According to AK13, Pb5S3Te2 (No. 12) has a hole eff. mass (directional harmonic avg.) of 0.206 m0.
At the HSE06 level, Ba2Ca2OP2 (No. 139) (on the lattice of Ba2Ca2As2O) shows a theoretical direct band gap of 1.319 eV.
According to HSE06, Mg2PbSnTe4 (P2/m) has a theoretical energy gap of 0.22 eV.
According to vdW-DF3-opt1, Ca3MoO6 (No. 12) has a cell volume per atom of 12.9 Å3/atom.
According to PET-MAD-S 1.6 (machine-learned potential), ScTa2 (No. 227) has a cell volume per atom of 20.6 Å3/atom.
At the PBEsol level, Al4Ni3Sc (No. 229) shows a volumetric mass density of 5.028 g cm⁻³, an average nearest-neighbour interatomic distance of 2.603 Å, a cell length a of 6.012 Å, an average distance from Sc to its 8 nearest neighbors of 2.603 Å and an average distance from Ni to its 8 nearest neighbors of 2.603 Å.
At the PBEsol level, sellaite (magnesium difluoride) (started as Pnnm) shows an energy relative to the rutile phase of 0.00 meV atom⁻¹.
According to r²SCAN, CdSnO3 (cadmium metastannate) (No. 63) has a cell volume per atom of 12.0 Å3/atom.
At the PBEsol+SOC level, rutile molybdenum(IV) oxide shows a DOS within ~0.2 eV of EF of 0.560 states/eV per atom, a maximum site-projected spin moment of 1.629 μ_B and a highest atom-resolved orbital moment mL in absolute value of 0.064 μ_B.
At the PBEsol level, As2BiY3 (No. 164) (+0.8% biaxial strain in the (0001) plane) shows a minimum optical phonon frequency ω_min at the Γ point (imaginary modes negative) of 83.78 cm^-1.
According to PET-MAD-S 1.6+D3(BJ) (machine-learned potential), BiF8MgSb (No. 8) has an incompressibility of 59 GPa.
At the r2SCAN+rVV10 level, PdAgC2 (P63/mmc) (on the lattice of PdAgO2) shows a DOS within ~0.2 eV of EF of 0.833 states/eV per atom.
At the LDA level, Hg2MgTe4Zn (No. 115) shows a formation energy of -0.36 eV/atom.
At the MACE-MPA-0 (machine-learned potential) level, BeS2Zn (No. 156) (-2% uniaxial strain along [1-100]) shows a strain energy per atom of 2.237 meV atom⁻¹ and a uniaxial stress σ (positive in tension) of -2.064 GPa.
At the r²SCAN level, B2 InRh (-3% biaxial strain in the (001) plane) (remark: without LO-TO splitting) shows a highest Γ-point phonon frequency of 186 cm^-1.
According to r²SCAN, Cd2PbSe3 (No. 156) has a hole eff. mass (directional harmonic avg.) of 0.997 m0.
According to PBEsol, P4Zr3 (No. 220) (remark: without LO-TO splitting) has a highest Γ-point phonon frequency of 346 cm^-1.
According to rVV10, Cl2F2Nb (No. 13) (at 4.5 GPa) has a minimum optical phonon frequency ω_min at the Γ point (imaginary modes negative) of 69.83 cm^-1.
At the PET-MAD-S 1.6 (machine-learned potential) level, Nb2Pd (Fmmm) (-0.5% biaxial strain in the (100) plane) (remark: without LO-TO splitting) shows a highest Γ-point phonon frequency of 221 cm^-1.
According to MS-PBEl, Au5Mn (No. 189) (+6.75% shear strain between [0001] and [1-100]) has a DOS within ~0.2 eV of EF of 0.347 states/eV per atom, a spin polarisation in the vicinity of the Fermi level of -18.00 % and a maximum site-projected spin moment of 4.254 μ_B.
At the r²SCAN level, Co3Ga4Mn (No. 123) (+2% uniaxial strain along [001]) shows a DOS within ~0.2 eV of EF of 0.491 states/eV per atom, a spin polarisation in the vicinity of the Fermi level of 10.98 %, a maximum site-projected spin moment of 3.274 μ_B, a strain energy per atom of 6.143 meV atom⁻¹ and a uniaxial stress σ (positive in tension) of -1.498 GPa.
At the PET-OMat-S (machine-learned potential) level, Pt6Sc4TiV (No. 12) shows an incompressibility of 142 GPa.
According to PET-OMat-S (machine-learned potential), TiC (P-6m2) has a minimum optical phonon frequency ω_min at the Γ point (imaginary modes negative) of -120.7 cm^-1.
According to PBEsol, Al3CaSr2 (No. 123) (on the lattice of Sr2CaMg3) has a c-axis resistivity–mean free path product of 19.03 10⁻¹⁶ Ω m².